DFT results

Within TPSS, SbAlPAs (P3m1) is found to have a formation energy of -0.11 eV atom⁻¹.